Computed values

hybrid DFT (HSE06) gives Cs<sub>2</sub>NaInI<sub>6</sub> (space group P4/mmm, No. 123) (remark: doubtful: the step to a band edge, which was taken from another method's bands, may not hold here) a computed smallest direct gap of 0.805 eV.
DFT-PBE gives BaPbTeSe (space group R3m, No. 160) (+0.5% axial strain in the [0001] direction) a computed smallest direct gap of 1.597 eV.